Computed values

formula	symmetry	method	remark	ω_max(Γ) [cm⁻¹]
NiPdIn4	P4/mmm, #123	DFT (PBEsol)	without LO-TO splitting	187